Computed values

amorphous InGaZnO4 with a low mass density of 5.24 g cm⁻³, O atom (bonded to 2 In and 1 Ga; 2.94 Å from the defect) at an O vacancy (charge +2; the missing O was bonded to 2 Ga and 1 Zn; nearest metals Zn at 1.7 Å, Ga at 2.6 Å, Ga at 2.8 Å, Ga at 3.6 Å and Ga at 3.7 Å); r2SCAN meta-GGA (remark: such values missed their lab check; a learned potential made the glass; includes a lasting rearrangement of the glass); C_Q(¹⁷O): 3.37 MHz; electric-field-gradient (EFG) asymmetry η: 0.81
pristine TiN(100), Mo(C6H6)2 adsorbed on a full inhibitor layer of acetic acid (bound by AcOH → C2H3O2* + ½ H2; 5.6 per nm²), simulation cell cross-section 1.78 nm²; r2SCAN+rVV10 (remark: not checked against measurements; a structure isn't fully relaxed); E_ads of the molecule (negative = bound): -0.59 eV
monoclinic ZrO2(-111), hydroxylated (4.5 bridging OH per nm²), HfCl4 adsorbed on a full inhibitor layer of butanethiol (bound by BuSH + OH* → C4H9S* + H2O; 3.0 per nm²), less one molecule per cell,, simulation cell cross-section 1.33 nm²; transition-state theory on optB88-vdW//r2SCAN+rVV10 (remark: not checked against measurements; with estimated vibrations); molecular desorption activation energy from the local Arrhenius slope at 250 °C: 2.45 eV; log10[k_des,mol (s⁻¹)] at 150 °C: -11.9; log10[k_des,mol (s⁻¹)] at 250 °C: -6.3; log10[k_des,mol (s⁻¹)] at 350 °C: -2.5
N vacancy at the 180° domain wall on (10-10) in wurtzite AlN, motion of a zigzag IDB* constrained to be planar, biaxial basal strain Δa/a = +4%, one defect (q = +1) in each 94 Å² of wall; r2SCAN on r2SCAN+rVV10 geometries (remark: not checked against measurements; uncorrected for its images' field, which can attract the wall); E_b (wall step through the defect, easier direction): 1.779 eV; ΔE‡ of the domain-wall step through the defect, harder direction: 1.953 eV; largest overall uphill energy for the domain wall to get past the defect, easier of the two directions: 2.196 eV; overall DW propagation barrier across the defect site (harder direction): 2.212 eV
amorphous phase of In-Ga-Zn-O with 5:1:3 cation stoichiometry, Zn atom (neighbours O at 1.94, 2.02 and 2.03 Å; H at 1.65 Å; nearest metal Zn at 2.87 Å; 1.65 Å from the defect) at interstitial H (charge -1; as H on metal; nearest metals Zn at 1.7 Å, In at 1.8 Å, Zn at 2.6 Å, Zn at 3.1 Å and Ga at 3.2 Å); HSE06 on r2SCAN geometries (remark: such values missed their lab check; a learned potential made the glass; usually not the lowest form at this charge); ⁶⁷Zn quadrupolar coupling constant C_Q: 24.1 MHz; electric-field-gradient (EFG) asymmetry η: 0.23
methylated amorphous SiO2 as a model for SiOCH, with 2.8 Si–CH3 nm⁻² and 1.4 OH nm⁻², reaction [C3H8Si]H* + RuO4 → [C3H8Si]ORuO2(OH)* at a full inhibitor layer of (dimethylamino)trimethylsilane (bound by SiMe3(NMe2) + H* → SiC3H9* + C2H7N; 0.7 per nm²), simulation cell cross-section 1.45 nm²; optB88-vdW//r2SCAN+rVV10 (remark: not checked against measurements; one patch of a glass that a learned potential made; the slab may have a lower form); final-state energy with products adsorbed, relative to reactants at infinite separation: -0.70 eV
MoP in P-6m2, free-standing 1.2 nm diameter [10-10] nanowire, 44 atoms per repeat, as Mo22P22; r2SCAN meta-GGA (remark: magnetic here, unlike the bulk, perhaps spuriously; functionals differ widely on its moments); maximum atomic magnetic moment: 1.34 Bohr magnetons; minimum local magnetic moment (negative if antiparallel to the largest): -1.11 Bohr magnetons; net magnetic moment per 44-atom cell (sum of atomic moments): 2.41 Bohr magnetons
H_i• bound to lattice nitrogen at the (10-10) 180° domain boundary of wurtzite AlN, zigzag-type IDB*, defect charge state +1, defect coverage of one per 93 Å² of wall, planar wall displacement; r2SCAN on r2SCAN+rVV10 geometries (remark: not checked against measurements; the defect partly reverses its neighbours; uncorrected for its images' field, which can attract the wall); E_b (wall step through the defect, easier direction): 2.515 eV; ΔE‡ of the domain-wall step through the defect, harder direction: 3.261 eV; largest overall uphill energy for the domain wall to get past the defect, easier of the two directions: 3.667 eV; overall DW propagation barrier across the defect site (harder direction): 3.708 eV
V_O in a-In-Ga-Zn-O (In:Ga:Zn = 4:1:1), realization no. 5 of the 174-atom cell; HISS + transition-state theory with r2SCAN prefactors (remark: a learned potential made the glass; not checked against measurements; a lower path may be missing); log10(D [cm²/s]) (q = +2, T = 100 °C): -23.9; log10(D [cm²/s]) (q = +2, T = 200 °C): -19.0; log10(D [cm²/s]) (q = +2, T = 300 °C): -15.8; log10(D [cm²/s]) (q = +2, T = 400 °C): -13.6
cubic BAs, point defect Mg(i), under the most favourable growth conditions for the dopant, Δμ_Mg = -1.51 eV relative to the elemental phase; r2SCAN with HSE06 band edges (remark: a lower state may be missing; not checked against measurements); formation energy in the +2 charge state with the Fermi level at the valence band maximum: 4.21 eV; formation energy in the +1 charge state with the Fermi level at the valence band maximum: 5.81 eV; ΔH_f (E_F = E_VBM + E_g/2): 6.04 eV
vacant O site near the boundary between non-crystalline SiO2 and non-crystalline InGaZnO4 (model 2), 5.3 Å into the amorphous SiO2 from interface 2, total charge 0, reaction: Si-Si + H2 → Si-H + H-Si; r2SCAN meta-GGA (remark: one path at one site in one model; may include a change elsewhere in the stack; not checked against measurements); forward reaction barrier: 1.54 eV; reverse energy barrier: 3.52 eV; ΔE_rxn: -1.97 eV
process MoSCl2(g) + e⁻ → MoCl2(g) + S⁺(g) + 2e⁻; r2SCAN-D4//ωB97X-D3(BJ) (remark: not checked against measurements); thermochemical reaction threshold ΔE(0 K): 15.16 eV
gaseous TaCl3I⁻, triplet, anion of: trichloroiodotantalum; B2GP-PLYP-D3(BJ)//ωB97X-D3(BJ) (remark: the singlet is spin-contaminated, so the true gap is probably about twice this); E(singlet) − E(triplet): 0.28 eV
a-In-Zn-O (In:Zn = 5:1) containing an H_i defect, realization no. 1 of the 174-atom cell; r2SCAN + transition-state theory (remark: a learned potential made the glass; the activation energy is too high, to judge by measurements); log10(D [cm²/s]) (q = +1, T = 100 °C): -17.4; log10(D [cm²/s]) (q = +1, T = 200 °C): -14.2; log10(D [cm²/s]) (q = +1, T = 300 °C): -12.2; log10(D [cm²/s]) (q = +1, T = 400 °C): -10.7
Ru(0001) (clean surface), Mo atom (in Cl3Mo; bonded to 3 Cl, and to 3 Ru of the surface) of the adsorbed product of the step MoCl4* → MoCl3* + Cl* (earlier: MoCl5 dissociates at its bond to Cl), adsorbate coverage of 0.99 per nm²; PBEsol ΔSCF on r2SCAN+rVV10 geometries (remark: its lab check passed, but had no case like this; its calibration, in a metal, may not carry over; the product may have lower forms; less sure for a transition metal in a compound); Mo 3d5/2 XPS peak position on a Fermi-referenced binding-energy scale calibrated with one measured line: 228.18 eV
formation of MoO(CH3O)(OH)F2 from MoO2F2 and CH3OH via gas-phase addition; PBE0-D3(BJ)//ωB97X-D3(BJ) (remark: not checked against measurements); enthalpy of activation at 298 K (singlet pathway, from separated reactants): 38.1 kJ mol⁻¹